Calculations on MnSe in I-4m2 (+2% biaxial strain in the (110) plane) with DFT-PBE yield a largest on-site spin moment of 4.030 μ_B, an elastic strain energy of 2.241 meV atom⁻¹ and an average in-plane normal stress (+ tensile, − compressive) of 0.770 GPa. Calculations on SrNi2P3 in P21/c with DFT-PBE yield a largest on-site spin moment of 0.000 μ_B. With DFT-HSE06, we obtain for SrFe2TiO6 in P4/mmm a largest on-site spin moment of 3.953 μ_B. With DFT (LDA), we obtain for Cr4OS3Cl4 in Pmm2 a largest on-site spin moment of 3.253 μ_B. Calculations on alpha-MnTe in P63/mmc (+0.8% biaxial strain in the (0001) plane) with DFT-HSE06 yield a largest on-site spin moment of 4.402 μ_B. When unstrained MnTe (NiAs type, P63/mmc) is measured, the ordered moment is 5 μB (for Mn). Calculations on a sheet of VFeBr6 with DFT-PBEsol yield a largest on-site spin moment of 3.607 μ_B. Calculations on SrCoSeO2 in P4/mmm with DFT-PBEsol yield a largest on-site spin moment of 1.974 μ_B. With revTPSS, we obtain for HfVO4 in P-4m2 a largest on-site spin moment of 1.042 μ_B. With DFT-r2SCAN, we obtain for CuFeC2O6 in R-3 ((0001) plane strained biaxially by -0.75%) a largest on-site spin moment of 1.417 μ_B. With DFT-r2SCAN, we obtain for maricite NaMnPO4 in Pnma (-1.5% biaxial strain in the (100) plane, other dimensions held) (remark: not the ground state) a largest on-site spin moment of 4.174 μ_B, an elastic strain energy of 3.701 meV atom⁻¹ and an average in-plane normal stress (+ tensile, − compressive) of -3.475 GPa. With DFT-r2SCAN, we obtain for LiYFeF6 in Cc a largest on-site spin moment of 3.710 μ_B. Calculations on K2NiF4-type Sr2MnO4 with rSCAN yield a largest on-site spin moment of 2.683 μ_B. As measured, Sr2MnO4 (I4/mmm) has an ordered moment of 2.42 μB (K2NiF4 type, for Mn, along c, neutron diffraction).